Simulation summary

According to r2SCAN+U+rVV10, chervetite (V2Pb2O7) (temperature: 300) has a four-phonon contribution to the total scattering rate of heat-carrying phonons at 300 K (BTE, r2SCAN+U) of 17.0 % and a thermal-conductivity-weighted median phonon mean free path Λ50 at 300 K (Boltzmann transport, r2SCAN with Hubbard U) of 8.2 nm.